[HSE06 on r²SCAN geometries] low-density amorphous structure of InGaZnO4 at 5.53 grams per cubic centimetre, Ga atom (bonded to 4 O; 3.96 Å from the defect) at an O vacancy (charge +2; the missing O was bonded to 2 In, 1 Ga and 1 Zn; nearest metals Zn at 2.2 Å, In at 2.5 Å, In at 2.6 Å, Ga at 3.0 Å and Ga at 3.3 Å) (remark: such values missed their lab check; a learned potential made the glass; includes a lasting rearrangement of the glass): gallium-71 quadrupolar coupling C_Q = -18.6 MHz
[HSE06] diamond cubic silicon, B_Si-Fe_i, charge 0, spin 3/2, about C3v symmetry, nucleus: Si with 4 Si at 2.35 to 2.36 Å, 4.62 Å from the atom with the most spin, mean of 3 alike: spin-up minus spin-down electron count in the atom's Voronoi cell = 0.007 electrons, s-projected spin magnetization within the atom's PAW sphere = 0.001 electrons, spin-up minus spin-down p occupation in the atom's PAW sphere = 0.004 electrons
[r²SCAN on r²SCAN+rVV10 geometries] pristine MgO(100), C atom (bonded to 2 H, O and C) of intact adsorbed EtOH, coverage 0.71 per nm²: C Bader charge (ground state) = 0.49 e, Bader charge on C in the core-hole state, including the charge of the hole = -0.56 e, Bader electrons gained by the adsorbate upon core-hole creation (overestimates the charge transfer) = 0.12
[RPBE on rescaled r²SCAN geometries] Mo (molybdenum) (Im-3m), freestanding 0.63 nm thick membrane with (100) surface orientation, made, 4 atomic layers, with 10.1 N atoms/nm² adsorbed in an ordered layer on the top face, 300 K, current along [011] (remark: not checked against measurements; functionals differ widely on its moments): width-normalized ballistic conductance at ΔE_F = -0.2 eV = 7.95 G₀/nm, width-normalized ballistic conductance at ΔE_F = -0.1 eV = 9.43 G₀/nm, width-normalized ballistic conductance at ΔE_F = +0.1 eV = 10.2 G₀/nm, width-normalized ballistic conductance at ΔE_F = +0.2 eV = 10.4 G₀/nm
[r2SCAN] indium at the coincidence-lattice interface of copper (111) with the oxygen-terminated (0001) face of α-quartz SiO2, substituting on the most open Cu site, one solute atom per 0.66 nm², matched at 4:1 surface cells, rotated by 0°, SiO2 strained by 2.8% and 2.8% (remark: not checked against measurements; an idealized interface, with no sites tried inside the SiO2; the solute relaxes over 1 Å off that site): ΔE_seg (bulk Cu substitutional reference, negative = exothermic segregation) = -0.91 eV
[HSE06 on r²SCAN geometries] non-crystalline In–Ga–Zn oxide with [In]:[Ga]:[Zn] = 2:1:2, Zn atom (bonded to 4 O; 3.16 Å from the defect) at an O vacancy (charge +2; the missing O was bonded to 2 In and 2 Zn; nearest metals In at 2.4 Å, Zn at 2.7 Å, In at 2.8 Å, Zn at 3.2 Å and In at 3.6 Å) (remark: such values missed their lab check; a learned potential made the glass; includes a lasting rearrangement of the glass): nuclear quadrupole coupling constant C_Q of ⁶⁷Zn = 24.2 MHz
[transition-state theory with Eckart tunneling on PBE0-D3(BJ)//ωB97X-D3(BJ)] the gas-phase protolysis MoOF4 + CH3OH → MoO(CH3O)F3 + HF (remark: the same calculation in ωB97M-V missed its lab check on rates): log10 of the bimolecular rate constant in cm³/(molecule·s) at 100 °C (high-pressure limit) = -15.2, log10 of the bimolecular rate constant in cm³/(molecule·s) at 200 °C (high-pressure limit) = -14.9, log10 of the bimolecular rate constant in cm³/(molecule·s) at 300 °C (high-pressure limit) = -14.7, log10 of the bimolecular rate constant in cm³/(molecule·s) at 400 °C (high-pressure limit) = -14.6
[r²SCAN on r²SCAN+rVV10 geometries] hydroxylated monoclinic HfO2 (-111) facet with 2.3 terminal OH and 2.3 μ-OH groups per nm², Hf atom (bonded to 4 O, and to 2 O of the surface) of intact adsorbed Hf(OMe)4, coverage 0.76 per nm² (remark: a bond of the surface opens): Hf Bader charge (ground state) = 2.64 e, Bader charge on Hf in the core-hole state, including the charge of the hole = 2.78 e, Bader electrons gained by the adsorbate upon core-hole creation (overestimates the charge transfer) = 0.34
[LAK on r²SCAN geometries] non-crystalline In–Ga–Zn oxide with [In]:[Ga]:[Zn] = 2:1:1, Ga atom (bonded to 4 O at 1.83 to 1.91 Å), defect-free, quenched sample 4 (remark: such values missed their lab check; a learned potential made the glass): gallium-71 quadrupolar coupling C_Q = 17.4 MHz
[r²SCAN + spin-orbit coupling + Boltzmann transport with a constant mean free path] NaCl-type yttrium phosphide, r2SCAN structure (remark: not checked against measurements): transverse orbital magnetoresistance Δρ/ρ at Bλ = 100 T nm (averaged over three axes) = 2.5 %, transverse orbital magnetoresistance Δρ/ρ at Bλ = 1000 T nm (averaged over three axes) = 130 %, longitudinal Lorentz-force magnetoresistance Δρ/ρ_0 (three-axis mean, B × mean free path = 100 T nm) = 0.14 %, longitudinal Lorentz-force magnetoresistance Δρ/ρ_0 (three-axis mean, B × mean free path = 1000 T nm) = 1.5 %
[rev-vdW-DF2] solid Cu(C10H11O2)2 (C10H11O2 has SMILES CC(C)c1cccc([O-])c(=O)c1), molecular crystal, space group P21/c, 2 formula units per primitive cell: crystal density = 1.502 g/cc, length of the unique-axis lattice vector = 6.819 angstrom
[r²SCAN with semicore states] amorphous In-Ga-Zn oxide (In:Ga:Zn = 2:1:3), Ga atom (bonded to 5 O at 1.86 to 2.02 Å), defect-free, quenched sample 1 (remark: such values missed their lab check; a learned potential made the glass): gallium-71 quadrupolar coupling C_Q = 20.3 MHz
[r²SCAN+rVV10] Mg/Hf co-substituted wurtzite Al0.75Sc0.25N with cation-site fractions of 4.17% Mg and 4.17% Hf, stress-free, one quasi-random Al32Sc12Hf2Mg2N48 cell: longitudinal wave velocity along the c axis at constant electric displacement = 8.60 km s⁻¹
[r²SCAN-D4//PBE0-D3(BJ)] gas-phase reaction GeCl3I → GeCl3 + I: enthalpy of bond dissociation at 298 K = 232.0 kJ/mol
[ωB97M-V//ωB97X-D3(BJ)] gaseous AuI2, name: gold diiodide (remark: not checked against measurements): ionization energy without geometry relaxation = 8.67 eV
[RPBE] Ag substituting for Cu at the (101)[010] symmetric tilt grain boundary in θ-CuAl2, one solute atom per 0.92 nm² (remark: not checked against measurements; a lower structure of the clean boundary exists): Rice-Wang change in cleavage work per impurity atom (negative when embrittling), impurity at its minimum-energy site on either cleaved surface = -0.54 eV